Calculated properties

Calculations on trigonal Co2 Pb3 (P-3m1) with PBEsol+SOC yield a magnetic moment of 0.26 μB/atom. Calculations on tetragonal Al2 Fe1 Ni5 (I4/mmm) with GGA-PBEsol yield a magnetic moment of 0.48 μB/atom. Calculations on orthorhombic Hg4 Mg1 Se4 Te1 (Imm2) with HSEsol yield a calculated energy band gap of 0.23 eV. With r²SCAN+D3(BJ), we obtain for HfZrSTeSe2 (Pm) (-0.75% biaxial strain in the (100) plane) a mean atomic volume of 26.0 Å3/atom. With WC, we obtain for Cd3Be2Se5 (Imm2) a calculated energy band gap of 1.02 eV. Calculations on orthorhombic Cr3 Ir13 (Amm2) with r²SCAN yield a polycrystalline transverse sound velocity of 3.271 km/s and a θD from the mean sound velocity of 447.9 K. Calculations on rhombohedral Au3 Bi2 K1 Rb2 (R-3m) with r²SCAN yield a formation energy of -0.43 eV/atom. Calculations on monoclinic Cd3 Hg2 Te6 Zn1 (Cm) (biaxial ε∥ = +1.5%, (001) plane) with r²SCAN yield a lattice constant a of 20.27 Å, a lattice parameter b of 4.657 Å, a lattice constant c of 9.090 Å, a ρ of 6.247 g/cm^3, a mean nearest-neighbour distance of 2.789 Å and a shortest Zn nearest-neighbour distance of 2.673 Å. With HSE, we obtain for trigonal Bi1 F9 Mn2 (P-3m1) a largest on-site spin moment of 3.926 μB. With GGA-PBEsol, we obtain for hexagonal Co1 Pd5 (P-6m2) (biaxial ε∥ = -0.8%, (0001) plane) a magnetic moment of 0.60 μB/atom. Calculations on cubic O1 Pb1 (Fm-3m) with MACE-MPA-0 (machine-learned potential) yield a longitudinal acoustic velocity (polycrystalline average) of 3.680 km/s, a polycrystalline transverse sound velocity of 1.794 km/s and a θD from the mean sound velocity of 227.5 K. Calculations on trigonal Ga1 In1 N1 Sb1 (P3m1) (at p = 12 GPa) with GGA-PBEsol yield a DOS within ~0.2 eV of EF of 0.270 states/eV per atom. Calculations on orthorhombic Ag1 Li2 Sr1 (Cmcm) with HSE yield a Hill shear modulus of 7.66 GPa, a Young's modulus (Voigt–Reuss–Hill average) of 20.19 GPa, a Voigt-Reuss-Hill Poisson ratio ν_VRH of 0.318, a longitudinal acoustic velocity (polycrystalline average) of 2.978 km/s, a polycrystalline transverse sound velocity of 1.537 km/s and a θD from the mean sound velocity of 171.2 K. Calculations on Cr3Si-type Nb3Al (at p = 4.5 GPa) with MS1 yield a DOS within ~0.2 eV of EF of 1.435 states/eV per atom. With HSE, we obtain for cubic B1 Mg2 Pd6 (Fm-3m) (remark: doubtful: it includes the strain energy of another functional's geometry) a formation energy of -0.76 eV/atom. Calculations on monoclinic C4H9NO4S (Pc) with r²SCAN+D4 yield a formation energy of -0.64 eV/atom. Calculations on monoclinic Li8 O16 Se3 W1 (P2) with mBJ yield an E_onset (α = 10 μm⁻¹) of 4.892 eV, a reflectance at 589 nm of 8.006 %, an index of refraction at 589 nm of 1.789, an Im(ñ) at 589 nm of 0.000, an index of refraction at 193 nm of 1.913 and an Im(ñ) at 193 nm of 0.542. Calculations on Si2H2Cl4 (P21/c) (at 4 GPa) with r²SCAN+rVV10 (remark: without LO-TO splitting) yield a maximum zone-center phonon frequency (no LO-TO splitting) of 2348 cm^-1. With WC, we obtain for monoclinic Hg1 In1 Sb1 (C2/m) a mean atomic volume of 25.7 Å3/atom. Calculations on PdNi2Zn (P4/mmm) (on the lattice of PdNi2Al) with PET-OMat-S (machine-learned potential) yield a C44 of 85.72 GPa, a Voigt-Reuss-Hill Poisson ratio ν_VRH of 0.362, a longitudinal acoustic velocity (polycrystalline average) of 4.977 km/s, a polycrystalline transverse sound velocity of 2.312 km/s and a θD from the mean sound velocity of 334.1 K. With r²SCAN, we obtain for trigonal Cs1 F6 K1 S1 (P312) an E_onset (α = 10 μm⁻¹) of 4.370 eV, a reflectance at 589 nm of 5.494 %, an index of refraction at 589 nm of 1.612, an Im(ñ) at 589 nm of 0.000, an index of refraction at 193 nm of 1.505 and an Im(ñ) at 193 nm of 0.004. With GW (G0W0@HSE06), we obtain for scheelite SrWO4 (I41/a) (+4.5% shear strain between [001] and [100]) a calculated Eg^dir of 7.115 eV. With AM05, we obtain for cubic ScPb2TaO6 (Fm-3m) (at p = 6 GPa) a mh* (harmonic average over directions) of 0.443 m0. With r²SCAN, we obtain for trigonal As4 Ti1 Zr3 (P3m1) (at p = 2.5 GPa) a mean atomic volume of 19.3 Å3/atom.